Simulation summary

1. clean molybdenum (110) surface, reaction [C5H7O2]* + Mo(PhEt)2 → [C5H7O2]Mo(PhEt)* + PhEt (Mo(PhEt)2 = bis(ethylbenzene)molybdenum) at a full inhibitor layer of acetylacetone (enol) (bound by Hacac → C5H7O2* + ½ H2; 3.3 per nm²), less one molecule per cell,, A = 1.54 nm² per cell: rev-vdW-DF2//r²SCAN+rVV10 (remark: not checked against measurements; a spectator ligand has slipped on or left its metal) reaction energy (from the separated reactants to the adsorbed products) -0.29 eV
2. reaction SiClOC(CH3)(CHC(CH3)(O))* → SiOC(CH3)(CHC(CH3)(O))* + Cl* on Ni/Si-terminated NiSi(010) (axes b < a < c): r²SCAN+rVV10//rev-vdW-DF2 (remark: not checked against measurements) reaction energy (each species adsorbed separately) 0.31 eV
3. splitting of BHOH* into co-products BH* and OH* on the (110) face of tungsten: RPBE//rev-vdW-DF2 (remark: not checked against measurements) reaction energy (each species adsorbed separately) 0.14 eV
4. methylated amorphous SiO2 (a model of SiOCH), with 2.8 Si-CH3 and 1.4 OH per nm², reaction O-H* + Ru(acac)2(CO)2 → O-Ru(acac)(CO)2* + Hacac (Ru(acac)2(CO)2 = bis(acetylacetonato)dicarbonylruthenium) at a full inhibitor layer of (dimethylamino)trimethylsilane (bound by SiMe3(NMe2) + H* → SiC3H9* + C2H7N; 0.7 per nm²), 1.45 nm² cell: r²SCAN+rVV10 (remark: not checked against measurements; one patch of a glass that a learned potential made; the slab may have a lower form) reaction energy (from the separated reactants to the adsorbed products) 0.29 eV, reaction energy (from the separated reactants to the separated products) 1.57 eV
5. elementary step RhCl(PF3)* + * → Rh(PF3)* + Cl* on Rh(211): RPBE//rev-vdW-DF2 (remark: this method puts whole depositions too far uphill) reaction energy (each species adsorbed separately) -0.30 eV
6. the reaction cyclo[C(CC)CHCHC(CO)CHCH]* → cyclo[C(CC)CHCHCCHCH]* + CO* on Ru(10-11): rev-vdW-DF2 (remark: not checked against measurements) reaction energy (each species adsorbed separately) 0.05 eV
7. reaction Me-amd* + O* → CH3NC(CH3)NCH2* + OH* on Ir(111), Me-amd: N,N'-dimethylacetamidinate: rev-vdW-DF2 (remark: not checked against measurements) reaction energy (each species adsorbed separately) -0.09 eV
8. NH2/NH-terminated β-Si3N4(0001) (6.0 NH2/nm², 6.0 NH/nm²), etch step (*N)2(*NH)Si(SH) + HF(g) + H2O(g) → (*N)2(*NH)SiF + H2O(g) + H2S(g) (HF replacing SH, with H2O as the proton's relay), simulation cell of 1.50 nm²: RPBE//r²SCAN+rVV10 (remark: not checked against measurements) reaction energy (from the separated reactants to the separated products) -1.10 eV, reaction energy (from the separated reactants to the adsorbed products, before desorption) -1.05 eV, desorption energy of both gaseous products -0.05 eV
9. MoSi2(10-11) surface reaction CHNH2* → CNH2* + H* (hexagonal crystal structure, Si-terminated slab): optB88-vdW//rev-vdW-DF2 (remark: not checked against measurements) reaction energy (each species adsorbed separately) 0.03 eV
10. reaction Ta((CH3)3CN)(N(CH3)2)(NH3)* → Ta((CH3)3CN)(HN(CH3)2)(NH2)* on N-terminated ε-TaN(10-11): optB88-vdW//rev-vdW-DF2 (remark: this method puts whole depositions too far uphill) reaction energy (each species adsorbed separately) -0.15 eV
11. bare Cu(111), reaction Ru(EtCp)2 → C14H17Ru* + H* (by C-H scission; Ru(EtCp)2 = bis(ethylcyclopentadienyl)ruthenium) at a full inhibitor layer of acetylacetone (enol) (bound by Hacac → C5H7O2* + ½ H2; 2.7 per nm²), 1.48 nm² cell: rev-vdW-DF2//r²SCAN+rVV10 (remark: not checked against measurements; the inhibitors move aside, over an unknown barrier) reaction energy (from the separated reactants to the adsorbed products) 0.85 eV
12. the reaction CoCp(CO)2* + O* → Co(cyclo[CCHCHCHCH])(CO)2* + OH* on Co(0001): rev-vdW-DF2 (remark: this method puts whole depositions too far uphill) reaction energy (each species adsorbed separately) 0.22 eV
13. reaction Ir(acac)2* + H* → Ir(acac)* + Hacac* on Al/Ir-terminated IrAl(110), Hacac: acetylacetone (enol), acac: acetylacetonate: r²SCAN+rVV10//rev-vdW-DF2 (remark: this method puts whole depositions too far uphill) reaction energy (each species adsorbed separately) 0.21 eV
14. clean platinum (111) surface, reaction Hf(MeCp)2Me2 → Hf(MeCp)2Me* + Me* (Hf(MeCp)2Me2 = dimethylbis(methylcyclopentadienyl)hafnium), A = 1.07 nm² per cell: r²SCAN+rVV10 (remark: not checked against measurements; its electronic state is in doubt) reaction energy (from the separated reactants to the adsorbed products) -3.32 eV
15. clean TiN(100) surface, reaction WF6 → WF5* + F* at a full inhibitor layer of acetylacetone (enol) (bound by Hacac → C5H7O2* + ½ H2; 3.4 per nm²), A = 1.78 nm² per cell: optB88-vdW//r²SCAN+rVV10 (remark: not checked against measurements; a product has no bond to the surface, and might desorb; its electronic state is in doubt) reaction energy (from the separated reactants to the adsorbed products) -0.63 eV
16. TaI5* + AlH2* → TaI4* + AlH2I* step on the (110) surface of Al3Ta with Al termination: r²SCAN+rVV10//rev-vdW-DF2 (remark: this method puts whole depositions too far uphill) reaction energy (each species adsorbed separately) -1.74 eV